Calculated properties

According to r2SCAN+rVV10, pseudomorphic Re on bare TiC(100) (1 monolayer) has a work function (WF) of 4.32 eV, a d$_{min}$(first layer–C_sub) of 1.91 Å, an atoms-in-molecules (AIM) charge per atom of the first layer of -0.02 e, a surface-layer spin moment per atom, magnitude, from Hirshfeld analysis of 0.58 Bohr magnetons and a top-layer ε$_{d}$ relative to E$_{F}$ of -0.50 eV.
According to RPBE//r2SCAN+rVV10, initially bare RuAl(110), after adsorbing 4.0 H per nm² (1.00 nm² cell) (remark: r2SCAN+rVV10 missed its lab check on level shifts; r2SCAN+rVV10's magnetism here may be an artefact) has a work function (WF) of 4.60 eV and a work function shift with respect to the unmodified surface of 0.01 eV.
At the r2SCAN+rVV10 level, initially bare Mo(100), after adsorbing 15.2 N per nm² (0.79 nm² cell) (remark: a rebuilt layer, which a real surface needn't reach; r2SCAN+rVV10's magnetism here may be an artefact; this method missed its lab check on level shifts) shows a work function (WF) of 4.00 eV and a work function shift with respect to the unmodified surface of -0.15 eV.
According to rev-vdW-DF2, Cl adatom overlayer on Al/Rh-terminated RhAl(110) (simulation cell of 1.01 nm² in the surface plane) (remark: the surface itself rearranges) has a work function at an adsorbate density of 9.9 nm⁻² of 5.42 eV and an average QTAIM (Bader) charge per adsorbate at 9.9 nm⁻² of -0.68 e.
According to rev-vdW-DF2//r2SCAN+rVV10, bare W(110) (0.85 nm² cell) has a work function (WF) of 5.00 eV.
At the r2SCAN+rVV10 level, pseudomorphic Ta on Zr(0001) (2 monolayers) (remark: the slab's magnetism may be an artefact) shows a work function (WF) of 4.29 eV, a d$_{min}$(first layer–Zr_sub) of 2.90 Å, a surface-layer spin moment per atom, magnitude, from Hirshfeld analysis of 0.81 Bohr magnetons and a top-layer ε$_{d}$ relative to E$_{F}$ of 1.19 eV.
At the r2SCAN meta-GGA level, a suspended 0.55 nm diameter [100]-oriented nanowire of Mo$_{3}$Si (space group Pm-3n, #223) (8 atoms per unit cell, composition Mo$_{6}$Si$_{2}$) (remark: this method missed its lab check on elements' work functions; magnetic here, unlike the bulk, perhaps spuriously) shows a WF of 4.36 eV.
At the r2SCAN meta-GGA level, a suspended 2.16 nm diameter [100]-oriented nanowire of Al$_{3}$Sc (space group Pm-3m, #221) (88 atoms per unit cell, composition Al$_{66}$Sc$_{22}$) (remark: this method missed its lab check on elements' work functions) shows a WF of 3.92 eV.
According to rev-vdW-DF2, NO-covered Al/Co-terminated CoAl(110) (simulation cell of 0.91 nm² in the surface plane) has a work function at an adsorbate density of 8.8 nm⁻² of 5.01 eV, an average QTAIM (Bader) charge per adsorbate at 8.8 nm⁻² of -0.51 e, a work function at an adsorbate density of 9.9 nm⁻² of 5.42 eV, an average QTAIM (Bader) charge per adsorbate at 9.9 nm⁻² of -0.67 e, a work function at an adsorbate density of 13.2 nm⁻² of 6.00 eV and an average QTAIM (Bader) charge per adsorbate at 13.2 nm⁻² of -0.58 e.
According to r2SCAN+rVV10, a pseudomorphic Os overlayer on Nb(100) (θ = 2 ML) has a work function (WF) of 4.88 eV, a d$_{min}$(first layer–Nb_sub) of 2.83 Å, an atoms-in-molecules (AIM) charge per atom of the first layer of -0.52 e, a surface-layer spin moment per atom, magnitude, from Hirshfeld analysis of 0.00 Bohr magnetons and a top-layer ε$_{d}$ relative to E$_{F}$ of -1.68 eV.
According to r2SCAN+rVV10, a pseudomorphically strained Ni thin film on an adsorbate-free Ta-terminated θ-TaN(0001) substrate (θ = 2 ML) (remark: the slab's magnetism may be an artefact) has a work function (WF) of 3.98 eV, a d$_{min}$(first layer–Ta_sub) of 2.59 Å, an atoms-in-molecules (AIM) charge per atom of the first layer of -0.43 e, a surface-layer spin moment per atom, magnitude, from Hirshfeld analysis of 1.06 Bohr magnetons and a top-layer ε$_{d}$ relative to E$_{F}$ of -1.74 eV.
According to rev-vdW-DF2, the CH$_{3}$C overlayer on ZrSi$_{2}$(021) (Si termination, c < a < b) (simulation cell of 0.92 nm² in the surface plane) (remark: lies above a mixture of thinner and denser layers in rev-vdW-DF2) has a work function at an adsorbate density of 7.6 nm⁻² of 3.75 eV and an average QTAIM (Bader) charge per adsorbate at 7.6 nm⁻² of -1.51 e.
According to rev-vdW-DF2//r2SCAN+rVV10, Br-covered NiAl(110) at a coverage of 4.3 Br atoms/nm², starting from the clean surface (lateral cell area of 0.92 nm²) (remark: r2SCAN+rVV10 missed its lab check on level shifts) has a work function (WF) of 4.49 eV and a work function shift with respect to the unmodified surface of -0.39 eV.
At the r2SCAN+rVV10 level, one Ni atom on free-standing graphene with a divacancy rebuilt as three pentagons and three heptagons (where it lands, in a periodic sheet of 70 atoms) shows a φ on the metal-atom side of 4.30 eV.
According to r2SCAN+rVV10, a pseudomorphic Mo overlayer on V(100) (θ = 1 ML) (remark: the slab's magnetism may be an artefact) has a work function (WF) of 4.06 eV, a shortest interfacial bond length to substrate V of 2.53 Å, an atoms-in-molecules (AIM) charge per atom of the first layer of -0.53 e, a surface-layer spin moment per atom, magnitude, from Hirshfeld analysis of 0.58 Bohr magnetons and a top-layer ε$_{d}$ relative to E$_{F}$ of 0.05 eV.
At the r2SCAN+rVV10 level, a single Ti adatom on freestanding monolayer graphene with a divacancy edged by 4 alternating N and O dopants (initial adsorption site, periodic layer of 70 atoms per supercell) shows a φ on the metal-atom side of 3.69 eV.
According to PBEsol on rescaled r2SCAN geometries, a free-standing 0.49 nm diameter [100] nanowire of TaP (space group I41md) (4 atoms per repeat, as Ta2P2) (remark: this method missed its lab check on elements' work functions; counted from a Fermi level inside its gap) has a WF of 4.24 eV.
According to rev-vdW-DF2, PtSi(011) (Si termination, axes b < a < c) with a PF$_{3}$ adlayer (simulation cell of 1.58 nm² in the surface plane) (remark: lies above a mixture of thinner and denser layers in rev-vdW-DF2) has a work function at an adsorbate density of 1.3 nm⁻² of 4.58 eV, an average QTAIM (Bader) charge per adsorbate at 1.3 nm⁻² of -0.18 e, a work function at an adsorbate density of 1.9 nm⁻² of 4.41 eV, an average QTAIM (Bader) charge per adsorbate at 1.9 nm⁻² of -0.20 e, a work function at an adsorbate density of 2.5 nm⁻² of 4.85 eV and an average QTAIM (Bader) charge per adsorbate at 2.5 nm⁻² of -0.14 e.
At the rev-vdW-DF2 level, an adlayer of atomic C on Al-terminated Al3Ti(110) (1.4 nm² cell) shows a work function at an adsorbate density of 0.7 nm⁻² of 4.31 eV and an average QTAIM (Bader) charge per adsorbate at 0.7 nm⁻² of -2.43 e.
At the rev-vdW-DF2 level, an adlayer of C6H6 on Si-terminated C54-TiSi2(111) (1.36 nm² cell) (remark: the surface itself rearranges; a forced packing, past saturation) shows a work function at an adsorbate density of 4.4 nm⁻² of 3.56 eV and an average QTAIM (Bader) charge per adsorbate at 4.4 nm⁻² of -1.27 e.
According to rev-vdW-DF2, the rhodium (111) surface with adsorbed CN (simulation cell of 1.01 nm² in the surface plane) has a work function at an adsorbate density of 9.9 nm⁻² of 8.27 eV, an average QTAIM (Bader) charge per adsorbate at 9.9 nm⁻² of -0.34 e, a work function at an adsorbate density of 10.9 nm⁻² of 8.80 eV, an average QTAIM (Bader) charge per adsorbate at 10.9 nm⁻² of -0.31 e, a work function at an adsorbate density of 12.9 nm⁻² of 9.21 eV and an average QTAIM (Bader) charge per adsorbate at 12.9 nm⁻² of -0.27 e.
At the rev-vdW-DF2 level, an atomic N overlayer on Si-terminated RhSi(011) in the MnP structure, with axes b < a < c (simulation cell of 1.58 nm² in the surface plane) (remark: the surface itself rearranges; lies above a mixture of thinner and denser layers in rev-vdW-DF2) shows a work function at an adsorbate density of 2.5 nm⁻² of 4.95 eV, an average QTAIM (Bader) charge per adsorbate at 2.5 nm⁻² of -1.74 e, a work function at an adsorbate density of 5.1 nm⁻² of 5.14 eV and an average QTAIM (Bader) charge per adsorbate at 5.1 nm⁻² of -1.76 e.
According to rev-vdW-DF2, an adlayer of Me-amd on Si-terminated NiSi2(111) (1.54 nm² cell, Me-amd: N,N'-dimethylacetamidinate) has a work function at an adsorbate density of 2.6 nm⁻² of 2.03 eV, an average QTAIM (Bader) charge per adsorbate at 2.6 nm⁻² of -0.92 e, a work function at an adsorbate density of 3.3 nm⁻² of 1.78 eV, an average QTAIM (Bader) charge per adsorbate at 3.3 nm⁻² of -0.93 e, a work function at an adsorbate density of 3.9 nm⁻² of 1.72 eV and an average QTAIM (Bader) charge per adsorbate at 3.9 nm⁻² of -0.94 e.
At the r2SCAN+rVV10 level, an inhibitor layer of trimethoxy(propyl)silane (bound by Si(nPr)(OMe)3 → SiC6H15O3* + ½ H2) on bare Cu(111) (1.48 nm² cell, 0.7 molecules per nm²) (remark: this layer may not form) shows a surface work function of 3.87 eV.